DFT results

## Ti2Nb6Ru (C2/m)
r2SCAN meta-GGA results
d$_{NN}$(Ti–Ru): 2.57 angstrom
minimum Nb–Nb interatomic distance: 2.70 angstrom

## Rh2PtGe4 (C2/m)
r2SCAN meta-GGA results
d$_{NN}$(Rh–Ge): 2.46 angstrom
d$_{NN}$(Pt–Ge): 2.54 angstrom

## CuLaS$_{2}$SeSr (Cmcm)
r²SCAN+rVV10 results
d$_{NN}$(Cu–S): 2.32 angstrom
d$_{NN}$(Cu–Se): 2.52 angstrom
d$_{NN}$(La–S): 2.87 angstrom
d$_{NN}$(Sr–S): 3.06 angstrom

## EuNaO$_{8}$W$_{2}$ (I$\bar{4}$)
r2SCAN meta-GGA results
d$_{NN}$(W–O): 1.79 angstrom
d$_{NN}$(Eu–O): 2.41 angstrom
d$_{NN}$(Na–O): 2.46 angstrom

## Heusler Au$_{2}$InZr
r2SCAN meta-GGA results
d$_{NN}$(Au–In): 2.93 angstrom
d$_{NN}$(Au–Zr): 2.93 angstrom

## C$_{6}$Cs (P6$_{3}$/mmc)
r2SCAN meta-GGA results
minimum C–C interatomic distance: 1.43 angstrom
d$_{NN}$(Cs–C): 3.29 angstrom

## Ca$_{4}$Ge$_{5}$Si$_{2}$ (P2/m)
r2SCAN meta-GGA results
minimum Si–Si interatomic distance: 2.32 angstrom
d$_{NN}$(Ge–Si): 2.42 angstrom
minimum Ge–Ge interatomic distance: 2.55 angstrom
d$_{NN}$(Ca–Ge): 3.07 angstrom

## BiCLa$_{3}$ (Pnma)
r²SCAN+rVV10 results
d$_{NN}$(La–C): 2.45 angstrom
d$_{NN}$(La–Bi): 3.37 angstrom

## Cl$_{2}$Sr$_{2}$Te (P$\bar{3}$m1)
r²SCAN+rVV10 results
d$_{NN}$(Sr–Cl): 2.96 angstrom
d$_{NN}$(Sr–Te): 3.36 angstrom

## AuLa$_{2}$Pd (P2$_{1}$/m)
r2SCAN meta-GGA results
d$_{NN}$(Pd–Au): 3.08 angstrom
d$_{NN}$(La–Pd): 3.10 angstrom

## Al$_{2}$LaNi$_{2}$ (Fddd)
r2SCAN meta-GGA results
d$_{NN}$(Ni–Al): 2.39 angstrom
d$_{NN}$(La–Ni): 2.92 angstrom

## CsI$_{6}$Pa (R$\bar{3}$m)
r²SCAN+rVV10 results
d$_{NN}$(Pa–I): 2.93 angstrom
d$_{NN}$(Cs–I): 4.13 angstrom